Task: estimate the HSE06 result for a sheet of α-TiNBr (Pmmn) (1 layer).
Answer: calculated bandgap energy 1.62 eV

Task: estimate the r2SCAN+rVV10 result for an ultrathin sheet of monoclinic AsNbS4 (Cm) (1 layer).
Answer: calculated bandgap energy 0.00 eV

Q: What does PBE+D3(BJ) give for the (11-20) surface plane of hexagonal CaCdAsBr (P-6m2) (7.2 Å film)?
A: The calculated bandgap energy is 1.69 eV.

Q: What does HSE03 give for an ultrathin sheet of orthorhombic Zr3TiSe8 (Pmm2) (1 layer) (remark: doubtful: differences from other cells or methods may come from unequal k-meshes, smearings or other settings)?
A: The calculated bandgap energy is 0.99 eV.